Ge1 P7 Zr4 in Pm, No. 6
functional: PET-MAD-S 1.6 (machine-learned potential)
bulk modulus: 122 GPa